PBE gives CsRbAu2 (space group Fm-3m, no. 225) a total magnetic moment per atom of 0.00 μB per atom. PBE gives PtIn6Ge2O9 (space group Fm-3m, no. 225) a total magnetic moment per atom of 0.00 μB per atom. PBE predicts that KVF3 (potassium vanadium trifluoride) (space group P63/m, no. 176) has a total magnetic moment per atom of 0.00 μB per atom. r2SCAN+rVV10 predicts that MgV2Te2Se (space group Ama2, no. 40) has a total magnetic moment per atom of 0.00 μB per atom.